[r²SCAN] CaMg5 (Cmmm, No. 65): unscreened free-carrier plasma energy ħω_p = 6.17 eV, minimum unscreened plasma energy over polarizations = 5.98 eV, ħω of the lowest plasmon = 10.40 eV, plasmonic quality factor −ε1/ε2 at 633 nm = 2.1, solar absorptance of an opaque sample = 16 %, VLT (10 nm film) = 34 %